Task: estimate the r²SCAN result for CsRbNa2SeS (No. 38).
Answer: energy of formation -1.3 eV per atom

Q: What does HSE06 give for Pd3Au2Ga2 (No. 12)?
A: The energy of formation is -0.5 eV per atom.

Task: estimate the PET-MAD-S 1.6 (machine-learned potential) result for InBiS2 (No. 13).
Answer: energy of formation -0.5 eV per atom

Task: estimate the HSE06 result for Sr2SiS4 (No. 11).
Answer: energy of formation -1.7 eV per atom

Q: What does PBEsol give for CsCdInP2 (No. 12)?
A: The energy of formation is -0.3 eV per atom.

Q: What does SevenNet-l3i5 (machine-learned potential) give for germania (No. 225)?
A: The energy of formation is -1.0 eV per atom.
Measurements on GeO2 (hexagonal, P3121) find a formation enthalpy of -537.6 kJ/mol.

Task: estimate the r²SCAN result for Cu5AgSe (No. 123).
Answer: energy of formation 0.1 eV per atom

Q: What does r²SCAN give for TiRu2Ni3Al4 (P4mm)?
A: The energy of formation is -0.7 eV per atom.